First-principles data

1. rubidium lithium copper selenide (RbLi2CuSe2) in No. 139: HSE06 hybrid DFT computed minimum direct band gap 3.75 eV, computed fundamental gap including spin–orbit effects 3.15 eV, computed SOC-corrected minimum direct gap 3.63 eV
2. HIO3 in P212121: HSE06 hybrid DFT computed minimum direct band gap 4.53 eV, computed fundamental gap including spin–orbit effects 4.27 eV, computed SOC-corrected minimum direct gap 4.36 eV
3. C15H18N2O2 in No. 2: r²SCAN+rVV10 computed minimum direct band gap 3.41 eV
4. La2MnZnAs2O2 in No. 115: HSE06 hybrid DFT computed minimum direct band gap 1.96 eV